Computed values

* Cd4ZnMgO6 (space group P3m1): AM05 (remark: doubtful: it includes the strain energy of another functional's geometry) alloy formation enthalpy from the P3m1 parent compounds MgZn5O6 and MgCd5O6 26.05 meV/atom